Computed values

PBEsol gives a single Mo atom adsorbed on the Cu(111) surface at a biaxial tensile strain of 1.5% (remark: the same calculation in r2SCAN+rVV10 missed its lab check on metal adatoms) an adsorption energy from the free atom (negative if bound) of -2.879 eV.

optB88-vdW//rev-vdW-DF2 gives B82-Zr<sub>2</sub>Al a harmonic enthalpy of formation at 298 K of -0.364 eV/atom.

RPBE ΔSCF on r2SCAN+rVV10 geometries gives an F atom (bonded to 2 Ru of the surface) of reacted SF6 (split into F3S (with no bond to the surface) and 3 × F (on Ru)) on Ru(0001), with a quarter layer of O in hcp hollows (2×2) (coverage 0.99 per nm²) (remark: its lab check passed, but had no case like this; other products may be lower) a core-level F 1s binding energy (from the Fermi level, calibrated to one measured line) of 682.93 eV.

ωB97M-V//ωB97X-D3(BJ) gives the CH<sub>2</sub> + Cl⁺ + 2e⁻ channel in the electron ionization of gas-phase CH<sub>2</sub>Cl (remark: not checked against measurements) a thermochemical threshold energy at 0 K of 17.09 eV.

r2SCAN+rVV10 predicts that an S atom (bonded to C and S; one of 2 alike) of gaseous dimethyl disulfide (Me2S2) (in the isolated-molecule limit) has a bond length S-C of 1.81 Å and a bond length S-S of 2.03 Å.

HSE06 + Boltzmann transport with a constant mean free path gives CaTl<sub>3</sub> in Pm-3m (r2SCAN-optimized geometry) (remark: not checked against measurements) a transverse orbital magnetoresistance Δρ/ρ (averaged over three axes, with field times mean free path at 100 T nm) of 2.3 %, a transverse orbital magnetoresistance Δρ/ρ (averaged over three axes, with field times mean free path at 1000 T nm) of 51 %, a longitudinal orbital magnetoresistance Δρ/ρ (averaged over three axes, with field times mean free path at 100 T nm) of 1.1 % and a longitudinal orbital magnetoresistance Δρ/ρ (averaged over three axes, with field times mean free path at 1000 T nm) of 17 %.

r2SCAN+rVV10 gives HBr adsorbed on bare Al(111) (coverage 0.91 per nm², intact) (remark: at best metastable, as a reacted form is lower in r2SCAN+rVV10) a work function change on adsorption of 0.34 eV.

r2SCAN+rVV10//rev-vdW-DF2 predicts that CH<sub>3</sub>CH<sub>2</sub>C(O)CHCCHCH adsorbed on the Ir(211) surface (remark: the same calculation in rev-vdW-DF2 missed its lab check) has a formation energy (against CH4(g), H2O(g) and H2(g)) of 5.59 eV.

r2SCAN on r2SCAN+rVV10 geometries gives a surface O atom (bonded to H, and to C of the adsorbate; 0.2 Å below the adsorbate-free surface's top heavy atom) beside reacted CF2 (turned into CH2F2O (with H2O from the slab, with no bond to the surface)) on am-Al<sub>2</sub>O<sub>3</sub> with a surface OH concentration of 7.2 per nm² (adsorption density 0.90 nm⁻²) (remark: one small patch, and a learned potential made the glass; the surface is metastable, as it has a lower form; other products may be lower) a Bader charge of O (ground state) of -1.24 e and a Bader charge of O (with the core hole, counting its charge) of -0.89 e.

RPBE//PBE0-D3(BJ) gives the gas-phase reaction Ir(MeCp)(chd) → Ir(chd) + MeCp (chd: 1,3-cyclohexadiene) (remark: not checked against measurements) a reaction enthalpy at 298 K of 418.0 kJ/mol.

harmonic transition-state theory on optB88-vdW//rev-vdW-DF2 gives the reaction MoCp2Cl2* + Al(CH3)3* → MoCp2Cl* + Al(CH3)3Cl* on Mo(110) (remark: the same calculation in rev-vdW-DF2 missed its lab check on barriers; a pose with a barely broken bond is lower; the barrier may be far too high, as the path may not begin at the reactant's lowest pose; DFT didn't follow the whole path) a log10 of the backward rate constant in s⁻¹ (300 °C, per site at unit coverages) of -15.6.

r2SCAN+rVV10 gives a Pca2_1 ZrO<sub>2</sub> (101) slab in vacuum (8 cation layers) (polar axis [001], F-substituted surfaces, 3 O per 37 Å² on each face exchanged for 2 F apiece) (remark: not checked against measurements; it may have no barrier to the lower form; only metastable) a mean cation Bader charge in cation layer 7 (counted from the polarization's positive face) of 2.72 e and a mean cation Bader charge in cation layer 8 (counted from the polarization's positive face) of 2.75 e.